Calculated properties

According to rev-vdW-DF2, MoOI₄* → MoOI₃* + I* on Mo(321) (remark: this method puts whole depositions too far uphill; a pose with a barely broken bond is lower) has a reaction energy (each species adsorbed separately) of -1.46 eV.
According to optB88-vdW//r2SCAN+rVV10, the reaction OctPO3H2 → C8H18O3P* + H* (by O-H scission; OctPO3H2 = octylphosphonic acid) on bare W(110) (1.48 nm² cell) (remark: not checked against measurements) has a reaction energy (from the separated reactants to the adsorbed products) of -3.84 eV.
According to optB88-vdW//rev-vdW-DF2, the reaction CH3N* → CH3* + N* on Si-terminated Mo5Si3(110) (remark: not checked against measurements) has a reaction energy (each species adsorbed separately) of 0.18 eV.
According to HSE06-D3(BJ)//r2SCAN+rVV10, the reaction O-H* + acetone → O-(acetone·H)* on SiOCH, modeled as methylated amorphous SiO₂ with 2.8 Si-CH₃ and 1.4 OH per nm² (1.45 nm² cell) (remark: not checked against measurements; one patch of a glass that a learned potential made; the slab may have a lower form) has a reaction energy (from the separated reactants to the adsorbed products) of -0.49 eV.
According to rev-vdW-DF2, the reaction Ir(CH2CHCHCH2)(Cp)* → Ir(CH2CHCCH2)(Cp)* + H* on Ir(111) (remark: this method puts whole depositions too far uphill) has a reaction energy (each species adsorbed separately) of -3.19 eV.
At the rev-vdW-DF2//r2SCAN+rVV10 level, the reaction RuO4 → RuO3* + O* at a full inhibitor layer of 1,3-dimethylimidazol-2-ylidene (bound by IMe → C5H7N2* + ½ H2; 3.8 per nm²), less one molecule per cell, on clean Ru(0001) (1.57 nm² cell) (remark: not checked against measurements; a structure isn't fully relaxed; its electronic state is in doubt; other bonds change too) shows a reaction energy (from the separated reactants to the adsorbed products) of -5.02 eV.
According to RPBE//rev-vdW-DF2, AlCl₂I* → AlClI* + Cl* on Al/Ir-terminated IrAl(110) (remark: this method puts whole depositions too far uphill) has a reaction energy (each species adsorbed separately) of 0.33 eV.
At the HSE06-D3(BJ)//r2SCAN+rVV10 level, the reaction H* + H* → H2(g) (recombinative desorption) at neighbouring atoms of two dimers in one row (Ge-H and Ge-H) on otherwise clean Ge(001)-2×1, with one Sn atom as the first atom's partner in its dimer (2.56 nm² cell) (remark: not checked against measurements) shows a reaction energy (to the separated products) of 1.00 eV, a reaction energy (to the adsorbed products, before desorption) of 0.90 eV and a desorption energy of the gaseous product of 0.10 eV.
According to rev-vdW-DF2, CH₃C(CH₃)NCCH₃* → CH₃C(CH₂)NCCH₃* + H* on the Al-terminated θ-CuAl₂(001) surface (remark: not checked against measurements) has a reaction energy (each species adsorbed separately) of 0.13 eV.
According to optB88-vdW//rev-vdW-DF2, BHCl* → BH* + Cl* on Ni(111) (remark: not checked against measurements) has a reaction energy (each species adsorbed separately) of -0.32 eV.
At the r2SCAN+rVV10//rev-vdW-DF2 level, the reaction AlCl3I* → AlCl3* + I* on Al-terminated Al3Ta(110) (remark: this method puts whole depositions too far uphill) shows a reaction energy (each species adsorbed separately) of -1.05 eV.
According to RPBE//r2SCAN+rVV10, the reaction H2 → H* + H* on bare TiSi₂(001) in the C54 phase (1.57 nm² cell) (remark: not checked against measurements; the slab has a lower form) has a reaction energy (from the separated reactants to the adsorbed products) of -0.18 eV.
At the optB88-vdW//rev-vdW-DF2 level, CH₃CCH* → CH₃CC* + H* on Al/Rh-terminated RhAl(110) (remark: not checked against measurements) shows a reaction energy (each species adsorbed separately) of 0.47 eV.
At the RPBE//rev-vdW-DF2 level, Al(CH₂CHCH₂)I* → AlI* + CH₂CHCH₂* on Al/Ni-terminated NiAl(110) (remark: this method puts whole depositions too far uphill) shows a reaction energy (each species adsorbed separately) of 0.30 eV.
According to RPBE//rev-vdW-DF2, the reaction WO₂Cl₂* + SiH₃* → WO₂Cl* + SiH₃Cl* on the Si-terminated tetragonal WSi₂(112) surface (remark: this method puts whole depositions too far uphill) has a reaction energy (each species adsorbed separately) of 0.23 eV.
At the rev-vdW-DF2 level, Si₃H₈* → SiH₃SiHSiH₃* + H* on Si-terminated CoSi₂(111) with 16.1 Si/nm² preadsorbed (1.12 nm² cell) (remark: not checked against measurements) shows a reaction energy (each species adsorbed separately) of -0.98 eV.